DFT (PBEsol) predicts that Au1 Cs2 Cu1 Se2 in C2/m has a mean electron effective mass of 0.34 m_e.
r2SCAN meta-GGA gives O8 Zn2 Zr3 in C2/m a mean electron effective mass of 0.76 m_e.
HLE16 gives SrKTlO2 in C2/m (remark: doubtful) a mean electron effective mass of 1.02 m_e.
EV93 predicts that Be2 S1 Te3 Zn2 in Pmm2 has a mean electron effective mass of 0.36 m_e.
r2SCAN meta-GGA gives Cs1 F1 I1 in I4/mmm a mean electron effective mass of 1.09 m_e.
r2SCAN meta-GGA gives Ba2 Ca2 Ge1 Si1 Te8 in Pm a mean electron effective mass of 0.45 m_e.
r2SCAN meta-GGA gives Be2 Hg1 Mg1 Te4 in P4̄2m (remark: doubtful) a mean electron effective mass of 0.15 m_e.
WC predicts that Be1 Mg1 Te4 Zn2 in P4̄2m has a mean electron effective mass of 0.14 m_e.
LAK predicts that Au1 Ir1 O2 in P6₃/mmc has a mean electron effective mass of 0.61 m_e.
LAK gives Li1 P1 Zn1 in P6₃mc a mean electron effective mass of 0.40 m_e.
rVV10 gives W3MoSO7 in Pm a mean electron effective mass of 0.59 m_e.
r2SCAN+D3(BJ) gives Bi1 Sb3 Se2 Te4 in Pm (remark: doubtful: the gap is so narrow that the bands may be inverted) a mean electron effective mass of 0.10 m_e.
TASK gives La1 Nb1 O6 Pb2 in I4/m a mean electron effective mass of 0.39 m_e.
GLLB-SC gives N2 Pb1 Sr1 in I4̄2d a mean electron effective mass of 0.30 m_e.
r2SCAN+rVV10 predicts that Mg5STe4 in I-4 has a mean electron effective mass of 0.20 m_e.
DFT (PBEsol) gives NbRhSi in F-43m a mean electron effective mass of 0.17 m_e.
r2SCAN meta-GGA gives Ra3 Sr1 Te4 in Cmmm (remark: doubtful) a mean electron effective mass of 0.39 m_e.
r2SCAN meta-GGA predicts that KLi2F3 in Immm has a mean electron effective mass of 0.64 m_e.
BEEF-vdW gives As1 Cd1 Hg1 I3 Zn1 in Pm a mean electron effective mass of 0.14 m_e.
DFT (PBEsol) predicts that Ca3 S2 Se1 in P3̄m1 has a mean electron effective mass of 0.39 m_e.
AK13 gives Ag1 Na1 O2 in C2/c (remark: doubtful) a mean electron effective mass of 2.28 m_e.
r2SCAN meta-GGA predicts that Ca1 O6 Pd2 Sr1 in Amm2 (remark: doubtful) has a mean electron effective mass of 1.19 m_e.
r2SCAN-L gives As1 B2 In2 P3 in Pm (remark: doubtful: the gap is so narrow that the bands may be inverted) a mean electron effective mass of 0.49 m_e.
HSE06 hybrid DFT gives Ag1 Ge1 Hg1 Na1 S1 Se3 in P1 a mean electron effective mass of 0.15 m_e.
HSE06 hybrid DFT predicts that Cd3 S6 Se2 Zn5 in P3m1 has a mean electron effective mass of 0.18 m_e.
r2SCAN+SOC predicts that In1 P1 S3 in Immm (remark: doubtful) has a mean electron effective mass of 0.77 m_e.
SG4 gives Al1 In1 O7 Si2 in C2 a mean electron effective mass of 0.43 m_e.
r2SCAN meta-GGA predicts that AgSc3As2Se2 in P-4m2 has a mean electron effective mass of 1.43 m_e.
Experimentally, Cd2 O4 Sn1 (phase not stated) has an electron mass of 0.22 m_e (film, 2.8e+20 carriers per cm³, degenerate n-type, varies with carrier density). r2SCAN meta-GGA predicts that Cd2 O4 Sn1 in C2/m has a mean electron effective mass of 0.20 m_e.
rVV10 predicts that At4 Ca3 I2 in P1̄ (remark: doubtful) has a mean electron effective mass of 0.67 m_e.
DFT (PBEsol) predicts that Sr6Te4SSe in C2/m (remark: doubtful) has a mean electron effective mass of 0.37 m_e.
BLYP gives Na2SrGeCl6 in R3 (remark: doubtful) a mean electron effective mass of 1.83 m_e.